Calculated properties

## hexagonal AcSc₁₄Te₁₅ in P6₃/mcm
r2SCAN+rVV10 results
formation energy per atom: -1.34 eV atom⁻¹

## GdCuMg2Mo6O16 in P3m1
r2SCAN+U results
rigidity modulus: 75 GPa
elastic modulus (E): 197 GPa